| Compound | Space group | Theory | Remark | Energy of mixing ΔE_mix (reference states: In5GaAs2Sb4 and In5GaP2Sb4, both in space group Cm) [meV atom⁻¹] |
|---|---|---|---|---|
| monoclinic GaIn5AsPSb4 | Cm | SCAN | doubtful: it includes the strain energy of another functional's geometry | -0.230 |